compound, symmetry, method, remark, result
MgNb2B6, No. 191, r²SCAN, -, lattice parameter a 5.329 Å; lattice parameter c 3.354 Å; calculated density 5.534 g/cc; average nearest-neighbor distance ⟨d_NN⟩ 1.994 Å
C10H20MgO12, P-1, HLE17, doubtful, directionally averaged hole effective mass (harmonic mean) 5.924 m_0